First-principles data

* Ag2 K1 P1 S4 (space group No. 121), mobile electrons: r2SCAN + SOC Seebeck coefficient at 900 K (doping 1e+18 per cm³) -475 μV/K, Seebeck coefficient at 900 K (doping 1e+19 per cm³) -282 μV/K, Seebeck coefficient at 900 K (doping 1e+20 per cm³) -126 μV/K